Simulation summary

According to DFT-r2SCAN, MgTaO3 (space group P-1) (spin-restricted) has a density of 7.55 g/cm³ and a cohesive energy of 6.52 eV/atom.
According to DFT-r2SCAN, MgNb2Si (space group Fmm2) has a calculated band gap of 0.00 eV.
At the DFT-r2SCAN level, Ag2NbO3 (space group Pma2) shows a density of 6.73 g/cm³, an energy above competing phases of 47 meV/atom, a cohesive energy of 5.15 eV/atom and a states at Fermi level of 0.06 per eV per atom.
According to DFT-r2SCAN, Ir2O3 (iridium(III) oxide) (space group P2_1/c) has a formation energy of -0.78 eV per atom.